r²SCAN+rVV10 gives MgBeSnPbP4 in I-4 (remark: doubtful: it includes the strain energy of another functional's geometry) an energy of mixing from MgBeSn2P4 and MgBePb2P4 in the I-4 structure of 6.548 meV/atom.